When YSc4Mg [P4/mmm] is calculated with r2SCAN meta-GGA, the resistivity times mean free path along worst axis is 42.5 ×10⁻¹⁶ Ω m² and the spin polarisation of current is 14 %.

We ran r2SCAN meta-GGA on SrPd2Sn [Pnma] and found that its resistivity times mean free path along worst axis is 30.3 ×10⁻¹⁶ Ω m².

We ran r2SCAN meta-GGA on RuIr2Ga4 [I4/mmm] and found that its resistivity times mean free path along worst axis is 20.0 ×10⁻¹⁶ Ω m².

When IrPtP [P21/c] is calculated with r2SCAN meta-GGA, the resistivity times mean free path along worst axis is 35.8 ×10⁻¹⁶ Ω m².

We ran r2SCAN meta-GGA on Y2NiIr4Ge3 [P-4m2] and found that its resistivity times mean free path along worst axis is 70.8 ×10⁻¹⁶ Ω m² and its spin polarisation of current is 25 %.

We ran r2SCAN meta-GGA on TiPd6Cu [P4/mmm] and found that its resistivity times mean free path along worst axis is 11.5 ×10⁻¹⁶ Ω m².

When YMg4Cu2 [P42/mnm] is calculated with r2SCAN meta-GGA, the resistivity times mean free path along worst axis is 13.6 ×10⁻¹⁶ Ω m².

When TiPd12Cu3 [P4/mmm] is calculated with r2SCAN meta-GGA, the resistivity times mean free path along worst axis is 16.7 ×10⁻¹⁶ Ω m².

We ran r2SCAN meta-GGA on Tl2Mn2TiS6 [C2/m] and found that its resistivity times mean free path along worst axis is 69.3 ×10⁻¹⁶ Ω m² and its spin polarisation of current is 100 %.

We ran r2SCAN meta-GGA on MgPd3Al6 [P21/m] and found that its resistivity times mean free path along worst axis is 35.7 ×10⁻¹⁶ Ω m².

When Fe3Ir5 [Cmmm] is calculated with r2SCAN meta-GGA, the resistivity times mean free path along worst axis is 14.9 ×10⁻¹⁶ Ω m².

We ran r2SCAN meta-GGA on PbV4Se8 [C2/m] and found that its resistivity times mean free path along worst axis is 647 ×10⁻¹⁶ Ω m² and its spin polarisation of current is 94 %.

We ran r2SCAN meta-GGA on Ba3Pt2Ag2Zn4 [P-3m1] and found that its resistivity times mean free path along worst axis is 46.7 ×10⁻¹⁶ Ω m².

We ran r2SCAN meta-GGA on Y3RhGa5 [P-62m] and found that its resistivity times mean free path along worst axis is 28.8 ×10⁻¹⁶ Ω m².

We ran r2SCAN meta-GGA on Mg2TiAu3 [P4/mmm] and found that its resistivity times mean free path along worst axis is 22.6 ×10⁻¹⁶ Ω m².

We ran r²SCAN+U on Sr3Ta2MoO9 [P-3m1] and found that its resistivity times mean free path along worst axis is 48.2 ×10⁻¹⁶ Ω m² and its spin polarisation of current is -100 %.

When Ag2Au3 [I4/mmm] is calculated with r2SCAN meta-GGA, the resistivity times mean free path along worst axis is 12.2 ×10⁻¹⁶ Ω m².

We ran r²SCAN+rVV10 on LaRhSb [P63/mmc] and found that its resistivity times mean free path along worst axis is 12.9 ×10⁻¹⁶ Ω m².

We ran r2SCAN meta-GGA on SrAu3In6 [P21/m] and found that its resistivity times mean free path along worst axis is 30.5 ×10⁻¹⁶ Ω m².

When ZrPtAl [P-62m] is calculated with r2SCAN meta-GGA, the resistivity times mean free path along worst axis is 28.9 ×10⁻¹⁶ Ω m².

When Sc2Ru5Si3 [Cmc21] is calculated with r2SCAN meta-GGA, the resistivity times mean free path along worst axis is 51.8 ×10⁻¹⁶ Ω m².

We ran r2SCAN meta-GGA on Ti3Nb3Ir2 [R32] and found that its resistivity times mean free path along worst axis is 16.3 ×10⁻¹⁶ Ω m².

We ran r2SCAN meta-GGA on TiCrMn2 [P4/mmm] and found that its resistivity times mean free path along worst axis is 12.7 ×10⁻¹⁶ Ω m² and its spin polarisation of current is 43 %.

We ran r2SCAN meta-GGA on SrNi4As2 [Cmmm] and found that its resistivity times mean free path along worst axis is 18.3 ×10⁻¹⁶ Ω m² and its spin polarisation of current is 22 %.